First-principles data

Within r2SCAN meta-GGA, Mg$_2$ZnCoF$_8$ in P$\bar{1}$ is found to have a ρ of 4.033 g/cm3, a mean nearest-neighbour distance of 1.984 Å, a cell length a of 4.658 Å, a b of 5.576 Å, a length of lattice vector c of 5.576 Å and an average distance between Mg and its 6 nearest neighbours of 1.984 Å.
ordered BaSr$_{0.75}$Ca$_{0.25}$Bi in I$\bar{4}$2m was studied in r2SCAN meta-GGA, where its ρ equals 5.558 g/cm3, its mean nearest-neighbour distance equals 3.568 Å, its cell length a equals 7.311 Å, its length of lattice vector c equals 18.88 Å, its average distance between Ca and its 8 nearest neighbours equals 3.577 Å and its average distance between Sr and its 8 nearest neighbours equals 3.590 Å.
Within GGA-PBEsol, Fe$_2$Pd$_6$CuAg in Cm is found to have a ρ of 10.97 g/cm3, a mean nearest-neighbour distance of 2.617 Å, a cell length a of 11.27 Å, a b of 2.747 Å, a length of lattice vector c of 9.128 Å and a conventional unit cell angle β of 99.36 degrees.
Fe$_3$Co$_3$Pt in I4mm was studied in r2SCAN meta-GGA, where its ρ equals 10.59 g/cm3 and its mean nearest-neighbour distance equals 2.475 Å.
Within GGA-PBEsol, ordered FrZn$_{0.5}$Cd$_{0.5}$Sb$_{0.5}$As$_{0.5}$ in Cm is found to have a ρ of 6.362 g/cm3, a mean nearest-neighbour distance of 3.007 Å, a cell length a of 25.12 Å, a b of 4.550 Å, a length of lattice vector c of 7.893 Å and a conventional unit cell angle β of 108.3 degrees.
Hf2TeSe5 in Pm was studied in rVV10, where its ρ equals 7.233 g/cm3, its mean nearest-neighbour distance equals 2.680 Å, its cell length a equals 5.464 Å, its b equals 3.753 Å, its length of lattice vector c equals 9.923 Å and its conventional unit cell angle β equals 97.08 degrees.
Within r2SCAN meta-GGA, Sc$_3$InSi$_4$O$_{14}$ in R$\bar{3}$m is found to have a ρ of 4.778 g/cm3, a mean nearest-neighbour distance of 1.849 Å, a cell length a of 6.619 Å, a length of lattice vector c of 16.11 Å, an average distance between In and its 2 nearest neighbours of 2.048 Å and an average distance between Sc and its 2 nearest neighbours of 2.014 Å.
Within r2SCAN meta-GGA, Rh$_3$Ga$_2$S$_2$ in R$\bar{3}$m is found to have a ρ of 7.622 g/cm3, a mean nearest-neighbour distance of 2.374 Å, a cell length a of 5.513 Å, a length of lattice vector c of 12.72 Å and an average distance between Ga and its 6 nearest neighbours of 2.681 Å.